DFT results

## amorphous In-Ga-Zn oxide (In:Ga:Zn = 1:1:2), Zn atom (bonded to 4 O; 3.18 Å from the defect) at interstitial H (charge +1; as a hydroxyl; nearest metals Ga at 2.5 Å, Zn at 2.6 Å, Ga at 2.7 Å, In at 2.7 Å and In at 2.8 Å)
LAK on r²SCAN geometries results
remark: such values missed their lab check; a learned potential made the glass; includes a lasting rearrangement of the glass
⁶⁷Zn C_Q: 28.3 MHz

## amorphous In-Zn-O with In:Zn = 1:2, Zn atom (bonded to 4 O; 3.62 Å from the defect) (the lower in coupling of 2 such) at interstitial H (charge -1; as H on metal; nearest metals Zn at 1.7 Å, Zn at 1.7 Å, Zn at 2.6 Å, Zn at 2.7 Å and Zn at 2.9 Å)
r²SCAN results
remark: such values missed their lab check; a learned potential made the glass; usually not the lowest form at this charge; includes a lasting rearrangement of the glass
⁶⁷Zn C_Q: -11.2 MHz
electric field gradient asymmetry parameter: 0.80

## amorphous Ga-Zn oxide (Ga:Zn = 2:1), Zn atom (bonded to 5 O; 3.62 Å from the defect) at interstitial H (charge +1; as a hydroxyl; nearest metals Ga at 2.5 Å, Ga at 2.6 Å, Ga at 2.7 Å, Zn at 2.9 Å and Ga at 2.9 Å)
LAK on r²SCAN geometries results
remark: such values missed their lab check; a learned potential made the glass; includes a lasting rearrangement of the glass; the sign means little, as η is near 1
⁶⁷Zn C_Q: -25.9 MHz

## amorphous In-Zn-O with In:Zn = 1:5, Zn atom (bonded to 4 O; 3.89 Å from the defect) at an O vacancy holding one H (charge +1; as H on metal; the missing O was bonded to 4 Zn; nearest metals Zn at 1.9 Å, Zn at 2.0 Å, Zn at 2.2 Å, Zn at 2.3 Å and Zn at 2.7 Å)
r²SCAN results
remark: such values missed their lab check; a learned potential made the glass
⁶⁷Zn C_Q: 35.2 MHz
electric field gradient asymmetry parameter: 0.31

## amorphous mixed oxide of indium, gallium and zinc in the atomic proportions 1:3:6, Zn atom (bonded to 4 O; to 5 O without the defect; 3.45 Å from the defect) at an O vacancy with one H 3.7 Å away (charge -1; as H on metal; the missing O was bonded to 1 Ga and 3 Zn; the metals nearest to the vacant site are Ga at 1.3 Å, Ga at 1.7 Å, Zn at 2.3 Å, Zn at 3.3 Å and Zn at 3.4 Å)
LAK on r²SCAN geometries results
remark: such values missed their lab check; a learned potential made the glass; metals trap two of the electrons, and in HSE06 such forms are almost never as stable as charge +1
⁶⁷Zn C_Q: -15.7 MHz

## amorphous In-Ga-Zn oxide (In:Ga:Zn = 3:1:1), Zn atom (with a share of the trapped electrons; neighbours O at 1.94, 2.10 and 2.41 Å; nearest metal Ga at 2.43 Å; 2.78 Å from the defect) at interstitial H (charge -1; as a hydroxyl; nearest metals In at 2.6 Å, Zn at 2.8 Å, In at 2.8 Å, In at 2.9 Å and In at 3.0 Å)
HSE06 on r²SCAN geometries results
remark: such values missed their lab check; a learned potential made the glass; it may ionize in a larger cell; metals trap two of the electrons, and in HSE06 such forms are almost never as stable as charge +1; includes a lasting rearrangement of the glass
⁶⁷Zn C_Q: -31.7 MHz
electric field gradient asymmetry parameter: 0.72

## a-InGaZnO4, Zn atom (bonded to 4 O; 3.66 Å from the defect) at an O vacancy with one H 4.0 Å away (charge -1; as H on metal; the missing O was bonded to 1 In, 1 Ga and 1 Zn; the metals nearest to the vacant site are Ga at 1.4 Å, In at 1.7 Å, Zn at 2.2 Å, Zn at 3.3 Å and In at 3.5 Å)
r²SCAN results
remark: such values missed their lab check; a learned potential made the glass; metals trap two of the electrons, and in HSE06 such forms are almost never as stable as charge +1
⁶⁷Zn C_Q: -22.9 MHz
electric field gradient asymmetry parameter: 0.85

## amorphous In-Zn-O with In:Zn = 2:1, Zn atom (bonded to 4 O; 3.16 Å from the defect) at an O vacancy (charge +2; the missing O was bonded to 3 In and 1 Zn; nearest metals In at 2.0 Å, Zn at 2.4 Å, In at 2.5 Å, In at 2.6 Å and Zn at 3.2 Å)
LAK on r²SCAN geometries results
remark: such values missed their lab check; a learned potential made the glass
⁶⁷Zn C_Q: 20.8 MHz

## amorphous Ga-Zn-O with Ga:Zn = 1:2, Zn atom (bonded to 4 O at 1.89 to 2.03 Å), undefected host, quenched structure no. 6
LAK on r²SCAN geometries results
remark: such values missed their lab check; a learned potential made the glass
⁶⁷Zn C_Q: 19.0 MHz

## amorphous Ga-Zn-O with Ga:Zn = 1:1, Zn atom (bonded to 2 O and 1 H; to 3 O without the defect; 1.71 Å from the defect) at an O vacancy holding one H (charge +1; as H on metal; the missing O was bonded to 2 Ga and 1 Zn; nearest metals Ga at 1.8 Å, Zn at 2.0 Å, Ga at 2.8 Å, Ga at 3.5 Å and Ga at 3.6 Å)
HSE06 on r²SCAN geometries results
remark: such values missed their lab check; a learned potential made the glass
⁶⁷Zn C_Q: 44.1 MHz

## amorphous Ga-Zn-O with Ga:Zn = 1:5, Zn atom (bonded to 4 O at 1.93 to 2.01 Å), undefected host, quenched structure no. 6
r²SCAN with semicore states results
remark: such values missed their lab check; a learned potential made the glass
⁶⁷Zn C_Q: -12.6 MHz

## amorphous mixed oxide of indium, gallium and zinc in the atomic proportions 2:1:3, Zn atom (bonded to 3 O; 3.27 Å from the defect) at interstitial H (charge +1; as a hydroxyl; nearest metals Ga at 2.4 Å, Zn at 2.6 Å, Zn at 2.7 Å, In at 2.7 Å and Ga at 3.0 Å)
r²SCAN results
remark: such values missed their lab check; a learned potential made the glass; the sign means little, as η is near 1
⁶⁷Zn C_Q: 47.0 MHz
electric field gradient asymmetry parameter: 0.92

## amorphous In-Zn-O with In:Zn = 1:3, Zn atom (bonded to 4 O; 3.81 Å from the defect) at an O vacancy (charge 0; the missing O was bonded to 1 In and 3 Zn; nearest metals Zn at 1.5 Å, Zn at 1.5 Å, In at 2.1 Å, Zn at 2.5 Å and Zn at 3.0 Å)
LAK on r²SCAN geometries results
remark: such values missed their lab check; a learned potential made the glass; it may ionize in a larger cell
⁶⁷Zn C_Q: -22.7 MHz

## amorphous mixed oxide of indium, gallium and zinc in the atomic proportions 1:1:4, Zn atom (bonded to 5 O; 3.98 Å from the defect) at an O vacancy (charge +2; the missing O was bonded to 2 In and 2 Zn; nearest metals Zn at 2.2 Å, Zn at 2.2 Å, Ga at 2.7 Å, In at 2.8 Å and In at 2.9 Å)
HSE06 on r²SCAN geometries results
remark: such values missed their lab check; a learned potential made the glass
⁶⁷Zn C_Q: 32.8 MHz

## amorphous In-Ga-Zn oxide (In:Ga:Zn = 5:1:6), Zn atom (bonded to 4 O; 3.19 Å from the defect) at interstitial H (charge -1; as H on metal; nearest metals Zn at 1.7 Å, Zn at 1.8 Å, Zn at 2.9 Å, Zn at 2.9 Å and In at 3.1 Å)
r²SCAN results
remark: such values missed their lab check; a learned potential made the glass; usually not the lowest form at this charge
⁶⁷Zn C_Q: 19.7 MHz
electric field gradient asymmetry parameter: 0.30

## amorphous mixed oxide of indium, gallium and zinc in the atomic proportions 2:1:2, Zn atom (bonded to 4 O; 2.53 Å from the defect) at two interstitial H from a split H2 (charge 0; as one H on metal and a hydroxyl; the metals nearest to either H are In at 1.9 Å, Zn at 2.4 Å, Zn at 2.4 Å, Zn at 2.5 Å and Zn at 2.5 Å)
r²SCAN results
remark: such values missed their lab check; a learned potential made the glass
⁶⁷Zn C_Q: 21.3 MHz
electric field gradient asymmetry parameter: 0.75

## amorphous In-Zn-O with In:Zn = 1:1, Zn atom (bonded to 4 O; 2.50 Å from the defect) at interstitial H (charge -1; as a hydroxyl; nearest metals Zn at 2.4 Å, Zn at 2.5 Å, Zn at 2.6 Å, Zn at 2.8 Å and In at 3.3 Å)
r²SCAN results
remark: such values missed their lab check; a learned potential made the glass; it may ionize in a larger cell; metals trap two of the electrons, and in HSE06 such forms are almost never as stable as charge +1
⁶⁷Zn C_Q: 14.0 MHz
electric field gradient asymmetry parameter: 0.50

## amorphous mixed oxide of indium, gallium and zinc in the atomic proportions 5:1:3, Zn atom (bonded to 5 O; 3.93 Å from the defect) at an O vacancy holding one H (charge -1; as H on metal; the missing O was bonded to 3 In and 1 Zn; nearest metals In at 2.0 Å, In at 2.0 Å, Zn at 2.3 Å, In at 2.5 Å and In at 3.7 Å)
r²SCAN results
remark: such values missed their lab check; a learned potential made the glass; it may ionize in a larger cell; metals trap two of the electrons, and in HSE06 such forms are almost never as stable as charge +1
⁶⁷Zn C_Q: 16.5 MHz
electric field gradient asymmetry parameter: 0.47

## amorphous mixed oxide of indium, gallium and zinc in the atomic proportions 4:1:1, Zn atom (bonded to 4 O; 3.58 Å from the defect) at an O vacancy holding one H (charge +1; as H on metal; the missing O was bonded to 2 In, 1 Ga and 1 Zn; nearest metals Ga at 1.6 Å, Zn at 2.1 Å, In at 2.4 Å, In at 2.5 Å and Ga at 3.2 Å)
HSE06 on r²SCAN geometries results
remark: such values missed their lab check; a learned potential made the glass
⁶⁷Zn C_Q: -15.0 MHz